Calculations on Ir6Sn5B2 (P-62m) with r2SCAN meta-GGA yield a mass per unit volume of 13.67 g/cm^3, an energy relative to competing phases of -2 meV per atom, an atomisation energy per atom of 5.76 eV/atom and a density of states at the Fermi level of 0.19 per eV per atom.

Calculations on La3GaO6 (R-3) (non-spin-polarized) with r²SCAN+rVV10 yield a mass per unit volume of 6.21 g/cm^3 and an atomisation energy per atom of 6.54 eV/atom.

With DFT (PBEsol), we obtain for Pa4Tc7Ge6 (Im-3m) a mass per unit volume of 11.79 g/cm^3 and a density of states at the Fermi level of 0.61 per eV per atom.

With DFT (PBEsol), we obtain for Zr3Ta2AlC (Fd-3m) a mass per unit volume of 9.11 g/cm^3, an energy relative to competing phases of 180 meV per atom and a density of states at the Fermi level of 0.94 per eV per atom.

With r²SCAN+rVV10, we obtain for InGa3Te4 (P3m1) a mass per unit volume of 5.43 g/cm^3, an energy relative to competing phases of 17 meV per atom and an atomisation energy per atom of 3.11 eV/atom.

Calculations on Rb3Mo2O8 (C2/c) with r²SCAN+U yield a mass per unit volume of 3.75 g/cm^3 and an energy relative to competing phases of 75 meV per atom.

Calculations on copper manganite (Imma) with r²SCAN+U yield a mass per unit volume of 5.37 g/cm^3, an energy relative to competing phases of 29 meV per atom and a density of states at the Fermi level of 0.09 per eV per atom. Experiment gives CuMn2O4 (Fd-3m) a density of 5270 kg/m³.

Calculations on Sc3HfSn8 (C222) with r2SCAN meta-GGA yield a mass per unit volume of 7.55 g/cm^3, an energy relative to competing phases of 43 meV per atom, an atomisation energy per atom of 4.09 eV/atom and a density of states at the Fermi level of 0.53 per eV per atom.